Computed values

| formula | symmetry | case | theory | remark | isotropic ¹⁸³W hyperfine coupling a [MHz] |
|---|---|---|---|---|---|
| HfZrO4 | Pc | Sr–W defect pair (Sr_Hf–W_Hf), polar orthorhombic phase, Hf and Zr in alternate (001) planes, charge -2, spin 1, about C1 symmetry, nucleus: W with 7 O at 2.00 to 2.20 Å, part of the defect and with the most spin | PBEsol on HSE06 geometries | transition-metal guests' couplings missed their lab check; much of the isotropic part may be the PAW potential's error; the PAW potential made test molecules' isotropic parts too large; the orbital term is left out, and may be large; the isotropic part lacks core polarization | -112 |